Crystal & System & Functional & Remark & log10 k$_{∞}$ (s⁻¹), upper bound, 200 °C & log10 k$_{∞}$ (s⁻¹), upper bound, 300 °C & log10 k$_{∞}$ (s⁻¹), upper bound, 400 °C \\
\hline
gas-phase reaction SiMe3I → SiMe2I + Me & - & a collision-limit estimate on PBE0-D3(BJ) & not checked against measurements & -21.3 & -14.3 & -9.4 \\
the gas-phase reaction Mo(NtBu)2F2 → Mo(NtBu)2F + F & - & a collision-limit estimate on ωB97M-V//PBE0-D3(BJ) & not checked against measurements & -39.5 & -29.5 & -22.4 \\
gas-phase reaction AlMeCl2(AsH3) → AlMeCl2 + AsH3 & - & a collision-limit estimate on PBE0-D3(BJ) & not checked against measurements & 11.1 & 12.1 & 12.8 \\
gas-phase reaction SiCl3(acac) → SiCl3 + acac & acac: acetylacetonato & a collision-limit estimate on PBE0-D3(BJ) & not checked against measurements & -21.9 & -14.4 & -9.2 \\
gas-phase reaction AlH2(OH) → AlH(OH) + H & - & a collision-limit estimate on ωB97M(2)//PBE0-D3(BJ) & not checked against measurements & -22.6 & -15.7 & -10.9 \\
gas-phase reaction Ni(CO)3(NH3) → Ni(CO)3 + NH3 & - & a collision-limit estimate on r2SCAN-D4//PBE0-D3(BJ) & not checked against measurements & 8.5 & 10.0 & 11.1 \\
gas-phase reaction Sc(allyl)3 → Sc(allyl)2 + allyl & - & a collision-limit estimate on ωB97M-V//PBE0-D3(BJ) & not checked against measurements & -12.8 & -7.3 & -3.3 \\
gas-phase reaction TaF(OH)4 → TaF(OH)3 + OH & - & a collision-limit estimate on PBE0-D3(BJ) & not checked against measurements & -32.0 & -23.0 & -16.6 \\